DFT results

Formula, System, Theory, Remark, ε(+4/+3) above the valence band of orthorhombic-phase HfO2 [eV], ε(+3/+2) above the valence band of orthorhombic-phase HfO2 [eV], ε(+2/+1) above the valence band of orthorhombic-phase HfO2 [eV]
oxygen vacancy with added NH near the interface of orthorhombic HfO2(100) on amorphous SiO2, "0.7 Å from interface 1, on the orthorhombic HfO2 side", r²SCAN, one site in one model; a metastable level in HSE06; the passivant doesn't stay bonded at the defect; its depth differs with its charge; the same calculation in HSE06 missed its lab check, 1.45, 1.14, 1.76